Simulation summary

We ran LDA on r2SCAN geometries on the antiphase boundary on (110) in GaAs [F-43m] (after sliding sideways from the ideal structure, under 2% compressive biaxial strain in the plane) (remark: not checked against measurements) and found that its fault energy per unit area is 458 mJ/m².
When a surface Hf atom (bonded to 6 O, and to F of the adsorbate; 1.6 Å below the adsorbate-free surface's top heavy atom; one of 2 alike) beside intact adsorbed ClF3 on hydroxylated m-HfO<sub>2</sub>(-111) with terminal and bridging OH coverages of 2.3 and 2.3 nm⁻² (surface concentration Γ = 0.76 nm⁻²) is calculated with r2SCAN ΔSCF on r2SCAN+rVV10 geometries (remark: its lab check passed, but had no case like this; partly dissociated, with a bond stretched by over 18%; its calibration, in a metal, may not carry over; at best metastable, as a reacted form is lower; less sure for a transition metal in a compound), the Hf 4f7/2 BE (vs. E<sub>vac</sub> of the adsorbate-free surface, one-point calibration to experiment) is 21.56 eV.
When a vacancy–vacancy defect pair (VO–VO) in monoclinic ZnGaInO<sub>4</sub> [#10] (no cation disorder, O site with first shell of 3 In + 1 Zn at mean distance 2.12 Å and O site with first shell of 3 In + 1 Zn at mean distance 2.12 Å, net spin moment 1 μB in charge state +1 and 0 μB in charge state 0, charge state 0 being a metastable configuration) is calculated with DD-r2SCAN (remark: one charge is never the lowest (negative U); such values missed their lab check), the Franck–Condon relaxation energy in charge state +1 after a vertical transition from charge state 0 is 1.21 eV, the Huang–Rhys factor for lattice relaxation after the charge-state change 0 → +1, evaluated in charge state +1 is 69, the effective vibrational quantum ħΩ at charge +1 along the generalized coordinate Q between charge states +1 and 0 is 15 meV, the Franck–Condon relaxation energy in charge state 0 after a vertical transition from charge state +1 is 0.84 eV, the Huang–Rhys factor for lattice relaxation after the charge-state change +1 → 0, evaluated in charge state 0 is 47 and the effective vibrational quantum ħΩ at charge 0 along the generalized coordinate Q between charge states +1 and 0 is 13 meV.
We ran transition-state theory on HSE06-D3(BJ)//r2SCAN+rVV10 on the etch step CH2F2(g) → CH2F (on 1 N) + F (on 1 Ga) (CH2F2 breaking its C-F bond) on bare GaN(10-10) (0.99 nm² cell) (remark: not checked against measurements) and found that its log10 reaction rate (s⁻¹ per free site, from gas, 1 Torr, 25 °C) is -15.1, its log10 reaction rate (s⁻¹ per free site, from gas, 1 Torr, 250 °C) is -7.8, its log10 reaction rate (s⁻¹ per free site, from gas, 1 Torr, 600 °C) is -3.6, its log₁₀ of the surface reaction rate constant k (s⁻¹) from the adsorbed state at 25 °C is -12.8, its log₁₀ of the surface reaction rate constant k (s⁻¹) from the adsorbed state at 250 °C is -1.8 and its log₁₀ of the surface reaction rate constant k (s⁻¹) from the adsorbed state at 600 °C is 4.2.
When the reaction aniline → NHPh* + H* (by N-H scission, opening one of the surface's Si-O bonds) on α-cristobalite SiO2(101) with 4.9 NH2 per nm² (1.63 nm² cell) is calculated with rev-vdW-DF2//r2SCAN+rVV10 (remark: r2SCAN+rVV10 missed its lab check on barriers; the slab has a lower form; the surface is metastable, as it has a lower form), the activation barrier relative to the adsorbed state is 2.12 eV and the apparent activation energy relative to the separated reactants is 1.46 eV.
We ran transition-state theory on CCSD(T)//PBE0-D3(BJ) on the gas-phase reaction Ti(tBu)(OMe)3 → TiH(OMe)3 + Me2C=CH2 (remark: not checked against measurements) and found that its log10 of the high-pressure-limit unimolecular rate constant k∞ in s⁻¹ at 200 °C is -4.6, its log10 of the high-pressure-limit unimolecular rate constant k∞ in s⁻¹ at 300 °C is -1.4 and its log10 of the high-pressure-limit unimolecular rate constant k∞ in s⁻¹ at 400 °C is 0.8.
When the gas-phase reaction [Zn(NiPr2)2]2 → 2 Zn(NiPr2)2 is calculated with a collision-limit estimate on ωB97M(2)//PBE0-D3(BJ) (remark: not checked against measurements), the log10 of an upper bound on the high-pressure rate constant in s⁻¹ at 200 °C is 12.8.
We ran r2SCAN with semicore states on an O atom (bonded to 4 Zn at 1.93 to 2.02 Å) in amorphous In-Zn oxide (In:Zn = 1:5) (defect-free, quenched sample 1) (remark: such values missed their lab check; a learned potential made the glass) and found that its ¹⁷O quadrupolar coupling constant C_Q is 2.05 MHz.
We ran RPBE ΔSCF on r2SCAN+rVV10 geometries on an N atom (bonded to N) of intact adsorbed N2 on Ru(0001) with a quarter monolayer of atomic oxygen adsorbed at hcp hollows in a (2×2) arrangement (surface concentration Γ = 0.99 nm⁻²) and found that its nitrogen 1s electron binding energy below the Fermi level after calibration against a single experimental peak is 398.67 eV.
We ran rev-vdW-DF2 on SiI3OH adsorbed on Si-terminated Mo3Si(110) and found that its change in zero-point vibrational energy (ZPVE) upon adsorption is 0 eV, its net QTAIM charge on the adsorbate is -0.56 e, its adsorption-induced work function change at a coverage of one adsorbate per 1.35 nm² is -0.07 eV and its highest-frequency harmonic mode of the adsorbate is 3684 1/cm.
We ran r2SCAN-D4//ωB97X-D3(BJ) on the gas-phase dissociation SeEtCl → SeCl + C2H5 (remark: not checked against measurements) and found that its bond strength (BDE, 0 K) is 2.38 eV.
When the reaction Zn* + 2 F* + CH3SH(g) → Zn vacancy + ZnF(SCH3)(g) + HF(g) at a top Zn atom (originally bonded to 4 F and 1 O) on F-terminated wurtzite ZnO(10-10) with 11.9 F/nm² (in-plane supercell area: 1.34 nm2) is calculated with ωB97M-V//r2SCAN+rVV10 (remark: r2SCAN+rVV10 missed its lab check on which materials etch; the surface is metastable, as it has a lower form), the net reaction energy per atom removed is 2.42 eV.
When the band of the Si-H stretch of SiH bonded to three Si (2 modes per cell) at the reacting site before the step Si-H* + HfBr4 → Si-HfBr3* + HBr on Si(100)-(2×1), with one H on each dimer atom (1.2 nm² cell) is calculated with r2SCAN+rVV10, the harmonic band position averaged over modes with intensities as weights is 2156 1/cm, the anharmonic wavenumber ν̃_anh (Morse approximation) is 2075 1/cm and the harmonic frequency with H replaced by D is 1551 1/cm.
When a Ga atom (bonded to 4 O; 2.79 Å from the defect) at interstitial H (charge +1; as a hydroxyl; nearest metals In at 2.6 Å, In at 2.6 Å, In at 2.7 Å, Ga at 2.8 Å and In at 3.0 Å) in a-InGaZnO (In:Ga:Zn = 4:2:3) is calculated with r²SCAN (remark: such values missed their lab check; a learned potential made the glass), the nuclear quadrupole coupling constant C_Q of ⁷¹Ga is -4.9 MHz and the EFG tensor asymmetry is 0.49.
We ran r2SCAN+rVV10 on the reaction Si-N + HBr → Si-Br + H-N of one molecule with one Si-N bond in amorphous Si2N2O (at the bond with the lowest transition state found) (remark: barely checked against measurements; a learned potential made the glass; probably about 0.2 eV too low, to judge by coupled cluster on molecules; the molecule may have easier ways to react; the attacked bond doesn't fully break) and found that its energy barrier relative to the most stable pre-reaction complex at the bond is 0.21 eV.
When [Y(H<sub>2</sub>O)<sub>8</sub>]³⁺ + NH<sub>3</sub> ⇌ [Y(NH<sub>3</sub>)(H<sub>2</sub>O)<sub>7</sub>]³⁺ + H<sub>2</sub>O in water is calculated with r2SCAN-D4/SMD//B3LYP-D4 with 12 explicit outer waters (remark: the same calculation in ωB97M-V/SMD missed its lab check; the method's mean absolute error on like measurements is 1.9 log units), the binding constant expressed as log10 K at 25 °C is 2.1.